r2SCAN+U gives t-lithium iron(III) oxide (Pna2$_1$) a maximum altermagnetic splitting ΔE$_{max}$ of 0.18 eV, an average altermagnetic spin splitting of 0.019 eV and a stabilization energy of the best altermagnetic state over the best non-altermagnetic state of 50.7 meV per magnetic atom.

r2SCAN+U gives CoFeO$_5$As (C2/c) a maximum altermagnetic splitting ΔE$_{max}$ of 0.49 eV, an average altermagnetic spin splitting of 0.070 eV and a stabilization energy of the best altermagnetic state over the best non-altermagnetic state of 16.6 meV per magnetic atom.

r2SCAN+U gives LiCo2F6 (P42nm) a maximum altermagnetic splitting ΔE$_{max}$ of 0.24 eV, an average altermagnetic spin splitting of 0.037 eV and a stabilization energy of the best altermagnetic state over the best non-altermagnetic state of 4.3 meV per magnetic atom.

r2SCAN gives Mn$_2$LaLiO$_6$ (Pmc2$_1$) a maximum altermagnetic splitting ΔE$_{max}$ of 0.18 eV, an average altermagnetic spin splitting of 0.023 eV and a stabilization energy of the best altermagnetic state over the best non-altermagnetic state of 2.4 meV per magnetic atom.

r2SCAN+U predicts that Fe$_2$BrF$_5$ (Imm2) has a maximum altermagnetic splitting ΔE$_{max}$ of 0.47 eV, an average altermagnetic spin splitting of 0.074 eV and a stabilization energy of the best altermagnetic state over the best non-altermagnetic state of 35.6 meV per magnetic atom.

r2SCAN+rVV10 gives cesium chromium tribromide (CsCrBr$_3$) (C2/c) a maximum altermagnetic splitting ΔE$_{max}$ of 0.15 eV, an average altermagnetic spin splitting of 0.051 eV and a stabilization energy of the best altermagnetic state over the best non-altermagnetic state of 0.0 meV per magnetic atom.

r2SCAN predicts that Cu$_2$Mn$_2$Li$_3$P$_3$ (I4mm) has a maximum altermagnetic splitting ΔE$_{max}$ of 0.45 eV, an average altermagnetic spin splitting of 0.124 eV and a stabilization energy of the best altermagnetic state over the best non-altermagnetic state of 2.3 meV per magnetic atom.

r2SCAN predicts that Ba3Cu2Mn4S8 (C2/m) has a maximum altermagnetic splitting ΔE$_{max}$ of 0.27 eV, an average altermagnetic spin splitting of 0.035 eV and a stabilization energy of the best altermagnetic state over the best non-altermagnetic state of 1.3 meV per magnetic atom.

r2SCAN+U gives WV$_2$Fe$_3$O$_{12}$ (Cc) a maximum altermagnetic splitting ΔE$_{max}$ of 0.44 eV, an average altermagnetic spin splitting of 0.037 eV and a stabilization energy of the best altermagnetic state over the best non-altermagnetic state of 16.2 meV per magnetic atom.

r2SCAN gives IrO$_2$F$_2$ (Cc) a maximum altermagnetic splitting ΔE$_{max}$ of 0.29 eV, an average altermagnetic spin splitting of 0.067 eV and a stabilization energy of the best altermagnetic state over the best non-altermagnetic state of 1.7 meV per magnetic atom.

r2SCAN predicts that Co2Al2Se2S3 (C2) has a maximum altermagnetic splitting ΔE$_{max}$ of 0.26 eV, an average altermagnetic spin splitting of 0.050 eV and a stabilization energy of the best altermagnetic state over the best non-altermagnetic state of 9.1 meV per magnetic atom.

r2SCAN+U predicts that Cr$_2$MgK$_4$F$_{11}$ (C2/c) has a maximum altermagnetic splitting ΔE$_{max}$ of 0.40 eV, an average altermagnetic spin splitting of 0.145 eV and a stabilization energy of the best altermagnetic state over the best non-altermagnetic state of 0.9 meV per magnetic atom.